DFT results

Crystal & Method & Density of states within about 0.4 eV of the Fermi level [states/eV per atom] \\
\hline
S phase (MgCuAl$_2$) & DFT (PBE) & 0.268 \\